Computed values

1. ordered Mg₀.₅Zn₀.₅O in P3m1, #156, silver at the magnesium position (AgMg) (site 2 of 3), sublattice concentration 1/9: r2SCAN a-axis lattice constant 3.286 Å, cell length c 15.44 Å, mean distance between the dopant and its 4 nearest neighbours 2.186 Å, relative change in mean atomic volume 1.723 %
2. TiRuAl5 in P4/mmm, Nb substituting for Ti, 1 in 4: HSE06 density of states N(E) averaged over approximately EF ± 0.4 eV 0.307 states/eV per atom
3. TiBrClI in P2₁/m, #11: r²SCAN+D3(BJ) (remark: doubtful: the cell's symmetry or starting geometry may have kept it from a lower structure) net magnetization 0.0 μB/atom
4. KMg₃ZnBi₃ in R3m, #160: PET-OMat-S (machine-learned potential) (remark: doubtful: the cell and its end members may not have kept one structure) energy relative to the composition-weighted average of KMg₄Bi₃ and KZn₄Bi₃ in their R-3m forms 3.403 meV per atom
5. InGaAlSb₃ in Pm, #6, cadmium at the aluminum position (CdAl) (site 2 of 2), sublattice concentration 1/4: PBEsol substitutional energy 0.5 eV
6. SrScAs(100) in P4/nmm, #129, slab thickness = 6.4 Å: MS-B86bl (remark: doubtful: it includes the strain energy of another functional's geometry) surface energy γ 0.7 J m⁻²
7. Sr₃ScIn₁₂ in P4/mmm, #123: r²SCAN+SOC density of states N(E) averaged over approximately EF ± 0.4 eV 0.490 states/eV per atom
8. Y₅Bi₄S(110) in I4/m, #87, slab thickness = 20.4 Å: HSE06 work function 3.7 eV
9. Rb₅H₃Cl₂(100) in C2/m, #12, slab thickness = 6.2 Å: PET-OMAD-S (machine-learned potential) surface energy γ 0.3 J m⁻²
10. Ti₃CuAl₂ in P2/m, #10, neutral aluminum-on-copper antisite (AlCu), 24-atom supercell, referenced to the pure elements: r2SCAN ΔEf -0.8 eV
11. Co₅NiAl₆(100) in P2/m, #10, slab thickness = 18.0 Å: SG4 density of states N(E) averaged over approximately EF ± 0.2 eV 0.549 states/eV per atom
12. ordered Sn₀.₅Si₃Ge₂.₅C in P1, #1: r2SCAN density of states N(E) averaged over approximately EF ± 0.4 eV 0.083 states/eV per atom